Simulation summary

We ran HSE06 on the (100) face of LaRhPdIn$_2$ (P4/nmm, No. 129) (6.8 Å film) and found that its density of states within about 0.2 eV of the Fermi level is 0.502 states/eV per atom.
We ran HSE06 on the (111) face of L12 MnPd$_3$ (Pm$\bar{3}$m, No. 221) (11.1 Å film) and found that its theoretical band gap is 0.00 eV.
We ran PBEsol on a N-on-O substitution (N$_\text{O}$) (next to 1 Ga) in Ca$_2$MnGaO$_5$ (Cm, No. 8) (1 in 20) and found that its substitution energy is 3.33 eV.
We ran r2SCAN on a neutral vacancy on the Li sublattice (V$_\text{Li}$) in full-Heusler LiRhGa$_2$ (64-atom cell) and found that its mean outward shift of the defect site's first shell of neighbours is -0.138 Å and its largest shift of a host atom is 0.138 Å.
We ran HSEsol on TaVMoC$_2$ (R3m, No. 160) and found that its density of states within about 0.4 eV of the Fermi level is 0.478 states/eV per atom.
We ran r2SCAN+SOC on the (101) surface of bct Sn (I4/mmm) (7.7 Å film) and found that its theoretical band gap is 0.00 eV. Measurements on bulk Sn (α, Fd-3m) find a band gap of 0.0 eV (0 K).
When CrOF$_3$ (P4$_1$, No. 76) is calculated with LDA, the largest spin moment on one atom is 1.128 μB.
When a neutral Ge interstitial in CaRh2Ge2 (I4/mmm) (25-atom cell) is calculated with PBEsol, the density of states within about 0.4 eV of the Fermi level is 0.421 states/eV per atom.